Computed values

diamond cubic Si (space group Fd-3m), interstitial Ga, in the lowest form on its migration path; HSE06 (remark: the same calculation in r2SCAN missed its lab check); elastic dipole P at charge +1, Fermi level at the valence band maximum, with Pij = P δij (positive for expansion of the host): 9.1 eV